With r2SCAN+rVV10, we obtain for a single Mo adatom on Si(111), with one Cl on each top Si atom a nearest-neighbor Si distance at the lowest-energy site of 2.38 Å, an adatom height at the lowest-energy site, relative to the outermost atom of the clean surface of -1.35 Å and a magnitude of the adatom's Hirshfeld magnetic moment (spin only) at the lowest-energy site of 0.00 Bohr magnetons.